Simulation summary

Q: What does HSE06 give for Pr(HSeO3)(SeO3) (Pca21, #29) (remark: 4f levels left out)?
A: The calculated least direct gap is 5.17 eV.

Q: What does r²SCAN+rVV10 shifted to the HSE06 gap give for Rb2ThI4Cl2 (C2/m, #12)?
A: The refractive index at 589 nm (at 48° from c) is 1.90, the refractive index at 589 nm (at 40° from a) is 2.00 and the refractive index at 589 nm (along b) is 2.03.

Task: estimate the r²SCAN+rVV10 shifted to the HSE06 gap result for C17H14BrFO2S (P-1, #2).
Answer: refractive index at long wavelengths 1.83, electronic permittivity 3.34, refractive index at 589 nm 1.88, birefringence at long wavelengths 0.208, birefringence at 589 nm 0.235 and Abbe number 21

Task: estimate the r2SCAN result for Zr3Al3C (zirconium aluminum carbide) (Fd-3m, #227).
Answer: colour CIELAB (L*) 74, colour CIELAB (a*) 0.00, colour CIELAB (b*) -2 and colour CIELAB (C*) 2

Q: What does r²SCAN+rVV10 give for Mg3(PO4)2·22H2O (P-1)?
A: The field gradient Vzz (P) is -0.44 ×10²¹ V/m² and the field gradient's asymmetry (P) is 0.20.

Task: estimate the r²SCAN+rVV10 result for Sn2TeSe2 (Immm, #71).
Answer: field gradient Vzz (Sn) 8.66 ×10²¹ V/m², field gradient's asymmetry (Sn) 0.11, field gradient Vzz (Te) -54.3 ×10²¹ V/m², field gradient's asymmetry (Te) 0.34, field gradient Vzz (Se) -10.2 ×10²¹ V/m² and field gradient's asymmetry (Se) 0.14

Q: What does r²SCAN+rVV10 shifted to the HSE06 gap give for KHC2O4 (P21/c)?
A: The refractive index at long wavelengths is 1.57, the electronic permittivity is 2.46, the refractive index at 589 nm is 1.58, the birefringence at long wavelengths is 0.276, the birefringence at 589 nm is 0.293 and the Abbe number is 53.

Q: What does r2SCAN give for Pd4CuInP (palladium copper indium phosphide) (P4/mmm, #123)?
A: The mean Bader charge (Pd) is -0.20 e, the mean Bader charge (Cu) is 0.08 e, the mean Bader charge (In) is 0.71 e and the mean Bader charge (P) is 0.01 e.

Task: estimate the r2SCAN result for the Ca-Mg-Ni compound CaMg2Ni (Cmcm, #63).
Answer: elastic constant (C11) 61.3 GPa, elastic constant (C12) 33.6 GPa, elastic constant (C13) 42.6 GPa, elastic constant (C22) 56.4 GPa, elastic constant (C23) 27.7 GPa and elastic constant (C33) 75.4 GPa

Q: What does r2SCAN give for Y5Sc4In4 (I4/m)?
A: The states at the Fermi level is 0.71 per eV per atom.

Task: estimate the r2SCAN result for RaNiH6 (radium nickel hydride) (R-3m, #166).
Answer: hole mass (in the ab plane) 2.3 m_e and hole mass (along c) 0.66 m_e

Q: What does r2SCAN give for RbLi2Ga2(BO3)3 (P2/c, #13)?
A: The mean electron effective mass is 0.53 electron masses.

Task: estimate the r2SCAN result for the Sc-Nb-Co compound ScNbCo2 (P4/mmm, #123).
Answer: quadrupole coupling size (Nb) 29.0 MHz, highest NQR line (Nb) 4.84 MHz, field gradient Vzz (Co) 0.49 ×10²¹ V/m², field gradient's asymmetry (Co) 0.00, quadrupole coupling size (Co) 4.96 MHz and highest NQR line (Co) 1.06 MHz

Task: estimate the r2SCAN result for La3RhO7 (Cmcm).
Answer: net magnetic moment 0.18 μB per atom

Task: estimate the r2SCAN result for Au3In2Sn (P21/m).
Answer: states at Fermi level with spin-orbit coupling 0.37 per eV per atom

Task: estimate the r2SCAN result for ErNiGe (Pnma).
Answer: interband ε2 (0.5 eV) 38, interband ε2 (0.75 eV) 18, interband ε2 (1 eV) 13, interband ε2 (1.25 eV) 17, interband ε2 (1.5 eV) 17 and interband ε2 (2 eV) 15